| crystal | space group | method | result |
|---|---|---|---|
| orthorhombic CuNb2O6 | - | DFT (r2SCAN) | Cu phonon band center 199 cm^-1; Nb phonon band center 247 cm^-1; O phonon band center 444 cm^-1 |
| Sr2Cu2CoO2S2 | I4/mmm | DFT (r2SCAN) | Sr phonon band center 132 cm^-1; Cu phonon band center 87 cm^-1; Co phonon band center 212 cm^-1; O phonon band center 359 cm^-1; S phonon band center 216 cm^-1 |
| AsO2 | Pnma | r²SCAN+rVV10 | As phonon band center 270 cm^-1; O phonon band center 466 cm^-1 |
| chalcopyrite AgGaS2 | I-42d | DFT (r2SCAN) | Ag phonon band center 69 cm^-1; Ga phonon band center 180 cm^-1; S phonon band center 264 cm^-1 |
| HgCd2Te2Se | Cmc21 | r²SCAN+rVV10 | Hg phonon band center 58 cm^-1; Cd phonon band center 95 cm^-1; Te phonon band center 108 cm^-1; Se phonon band center 145 cm^-1 |
| LiTlO2 | I4_1/amd | DFT (r2SCAN) | Li phonon band center 224 cm^-1; Tl phonon band center 113 cm^-1; O phonon band center 305 cm^-1 |
| Sr3Au2 | R-3 | DFT (r2SCAN) | Sr phonon band center 92 cm^-1; Au phonon band center 52 cm^-1 |
| YbCuBi | P63mc | DFT (r2SCAN) | Yb phonon band center 80 cm^-1; Cu phonon band center 108 cm^-1; Bi phonon band center 87 cm^-1 |
| Lu4Zr3O12 | P-1 | DFT (r2SCAN) | Lu phonon band center 137 cm^-1; Zr phonon band center 227 cm^-1; O phonon band center 432 cm^-1 |
| Ba3YIrO6 | R-3c | DFT (r2SCAN) | Ba phonon band center 110 cm^-1; Y phonon band center 207 cm^-1; Ir phonon band center 172 cm^-1; O phonon band center 373 cm^-1 |
| Nb4GaC3 | P6_3/mmc | DFT (r2SCAN) | Nb phonon band center 213 cm^-1; Ga phonon band center 141 cm^-1; C phonon band center 590 cm^-1 |
| Ho2Sn2O7 | Fd-3m | DFT (r2SCAN) | Ho phonon band center 119 cm^-1; Sn phonon band center 225 cm^-1; O phonon band center 443 cm^-1 |
| KZnB3O6 | P-1 | DFT (r2SCAN) | K phonon band center 130 cm^-1; Zn phonon band center 189 cm^-1; B phonon band center 898 cm^-1; O phonon band center 545 cm^-1 |
| Tl4CdI6 | P4/mnc | r²SCAN+rVV10 | Tl phonon band center 38 cm^-1; Cd phonon band center 77 cm^-1; I phonon band center 68 cm^-1 |
| Ba5OS4 | I4 | r²SCAN+rVV10 | Ba phonon band center 88 cm^-1; O phonon band center 199 cm^-1; S phonon band center 183 cm^-1 |
| SrZrTeO6 | P312 | DFT (r2SCAN) | Sr phonon band center 123 cm^-1; Zr phonon band center 221 cm^-1; Te phonon band center 252 cm^-1; O phonon band center 447 cm^-1 |
| RuAsP | Pmn2_1 | DFT (r2SCAN) | Ru phonon band center 217 cm^-1; As phonon band center 210 cm^-1; P phonon band center 346 cm^-1 |
| Y2GeO5 | P21/c | DFT (r2SCAN) | Y phonon band center 193 cm^-1; Ge phonon band center 301 cm^-1; O phonon band center 438 cm^-1 |
| La3Sb5O12 | I-43m | DFT (r2SCAN) | La phonon band center 136 cm^-1; Sb phonon band center 162 cm^-1; O phonon band center 379 cm^-1 |
| AgNi2CoF8 | Cmmm | r²SCAN+U | centroid of the phonon DOS 257 cm^-1; Debye temperature from the mean phonon frequency 492 K; widest phononic band gap 0 cm^-1; zero-point vibrational energy (ZPVE) 47.7 meV/atom; specific heat cv at 298 K 0.593 kJ/(kg K) |
| AuF3 | R-3c | DFT (r2SCAN) | Au phonon band center 151 cm^-1; F phonon band center 230 cm^-1 |
| AlVO3 | P-1 | r²SCAN+U | Al phonon band center 412 cm^-1; V phonon band center 297 cm^-1; O phonon band center 490 cm^-1 |
| SrDy2S4 | Pnma | DFT (r2SCAN) | Sr phonon band center 107 cm^-1; Dy phonon band center 108 cm^-1; S phonon band center 226 cm^-1 |
| Mg2CoTa2O8 | C2/c | r²SCAN+U | Mg phonon band center 334 cm^-1; Co phonon band center 198 cm^-1; Ta phonon band center 182 cm^-1; O phonon band center 465 cm^-1 |